r2SCAN+rVV10 gives CaLaBiO (P4/nmm) a real part of the dielectric constant at a wavelength of 633 nm of 12 and an optical dielectric constant (imaginary part, 633 nm) of 2.4.

r²SCAN gives Ag5TeO6 (C2/m) a real part of the dielectric constant at a wavelength of 633 nm of 4.1 and an optical dielectric constant (imaginary part, 633 nm) of 2.2.

r²SCAN gives La2Au2SnGe (P3m1) a real part of the dielectric constant at a wavelength of 633 nm of -1.5 and an optical dielectric constant (imaginary part, 633 nm) of 18.

r²SCAN predicts that MgRhSn4 (I4/mcm) has a real part of the dielectric constant at a wavelength of 633 nm of -3.8 and an optical dielectric constant (imaginary part, 633 nm) of 27.

r²SCAN gives Ca3Cu6Zn2 (Im-3m) a real part of the dielectric constant at a wavelength of 633 nm of -10 and an optical dielectric constant (imaginary part, 633 nm) of 9.0.

r²SCAN gives Sc3Pd2PtIn3 (P-62m) a real part of the dielectric constant at a wavelength of 633 nm of -4.6 and an optical dielectric constant (imaginary part, 633 nm) of 25.

r²SCAN gives LaNbPO (P4/nmm) a real part of the dielectric constant at a wavelength of 633 nm of 9.8 and an optical dielectric constant (imaginary part, 633 nm) of 5.7.

r²SCAN gives Ta2Pd9Ag (P4/mmm) a real part of the dielectric constant at a wavelength of 633 nm of 7.9 and an optical dielectric constant (imaginary part, 633 nm) of 42.

r²SCAN gives HfGa12 (Im-3) a real part of the dielectric constant at a wavelength of 633 nm of -37 and an optical dielectric constant (imaginary part, 633 nm) of 39.

r²SCAN predicts that Ba3Zn4Si4 (Immm) has a real part of the dielectric constant at a wavelength of 633 nm of 13 and an optical dielectric constant (imaginary part, 633 nm) of 17.

r²SCAN predicts that Rh3AuZn4 (Pmmm) has a real part of the dielectric constant at a wavelength of 633 nm of -2.4 and an optical dielectric constant (imaginary part, 633 nm) of 21.

r²SCAN predicts that ScPd2Si2 (I4/mmm) has a real part of the dielectric constant at a wavelength of 633 nm of -2.6 and an optical dielectric constant (imaginary part, 633 nm) of 14.